According to GAM, tetragonal double perovskite strontium zinc tungstate has an E_form of -2.08 eV/atom.
At the optB88-vdW level, Au2CdGeSe3Te (#8) (remark: doubtful: it includes the strain energy of another functional's geometry) shows an E_form of -0.05 eV/atom.
According to PBEsol, Fe5Ga3 (#65) has a density of 8.783 g/cm3, an average nearest-neighbor distance ⟨d_NN⟩ of 2.437 Å, an a-axis lattice constant of 5.701 Å, a lattice parameter b of 8.060 Å, a lattice constant c of 4.020 Å and a mean first-shell distance at the Fe site of 2.583 Å.
At the SevenNet-0 (machine-learned potential) level, YScAu2Cd2 (#123) (+1.5% biaxial strain parallel to (110)) shows a volume per atom of 21.9 Å^3/atom.
According to r2SCAN+rVV10, ThFe2Si2 (#139) has an electronic DOS in a window of about ±0.2 eV centered on the Fermi energy of 0.596 states/eV per atom.
According to PBEsol, Fe2PdPtTe8 (#12) (-1% biaxial strain parallel to (001)) has an electronic DOS in a window of about ±0.4 eV centered on the Fermi energy of 0.715 states/eV per atom, a spin polarization near E_F of -38.39 %, a max. atomic spin moment m_s of 0.962 Bohr magnetons, a strain energy of 1.591 meV atom⁻¹ and a mean in-plane stress σ_∥ (positive = tensile) of -0.951 GPa.
According to HSE06, Ta3W3Mo2 (#71) has a computed bandgap of 0.00 eV.
At the BLYP level, MoCu3Te4 (#215) (remark: doubtful: it includes the strain energy of another functional's geometry) shows an E_form of 0.10 eV/atom.
According to PBEsol, Mg2In3 (#166) has an electronic DOS in a window of about ±0.2 eV centered on the Fermi energy of 0.368 states/eV per atom.
At the optB86b-vdW level, RuZn4Cd2 (#139) shows a volume per atom of 17.1 Å^3/atom.
At the TASK level, Sn5Se4Te (#139) shows a reflectance (589 nm) of 55.25 %, a n(589 nm) of 4.976, a k (589 nm) of 2.961, a n(193 nm) of 0.729 and a k (193 nm) of 1.643.
At the r2SCAN level, Cd6TeSe5 (#1) shows a computed minimum direct band gap of 0.596 eV.